Compound & System & Functional & Result \\
\hline
SnSSe & sheet, bilayer, 180° twist, Se on top of S & PBE0@PBE & calculated smallest valence-to-conduction band gap at the same k-point 2.515 eV \\
tungsten ditelluride & sheet, 180°-twisted bilayer with Te in the hollow position & rev-vdW-DF2 & bilayer E_bind per unit area 0.294 J/m2 \\